Calculations on Cs₂MnTeO₆ (space group #187) (bands: r2scan) with DFT (r2SCAN) yield a bandwidth W of the frontier d states of 1.46 eV, a maximum hopping amplitude t_max of the frontier d bands of 0.694 eV and a spread in frontier d-orbital energies ε_d of 0.12 eV.
Calculations on Sr₂Bi₂Ni₃O₁₂ (strontium bismuth nickel oxide) (space group #149) with DFT (r2SCAN) yield a net spin moment of 0.00 μB/atom.